Computed values

dinickel silicide [Pnma, No. 62], random substitution of silicon by nickel, 6.2 per 100 lattice sites, or 19% of the Si sites, begun with parallel moments by PBEsol -> typical nearest-neighbour Si–Si separation 3.01 angstrom, typical nearest-neighbor distance from Si to Ni 2.29 angstrom, typical nearest-neighbour Ni–Ni separation 2.41 angstrom
dicobalt silicide [Pnma, No. 62], random distribution of cobalt vacancies, 12.0 per 100 lattice sites, or 18% of the Co sites, begun with parallel moments by PBEsol (remark: a cell changed shape, which a film might not allow) -> typical nearest-neighbour Si–Si separation 2.90 angstrom, typical nearest-neighbor distance from Si to Co 2.24 angstrom, typical nearest-neighbour Co–Co separation 2.42 angstrom